According to r2SCAN, LaPd3 (space group P63/mmc) (remark: without LO-TO splitting) has a highest zone-center phonon of 159 cm-1.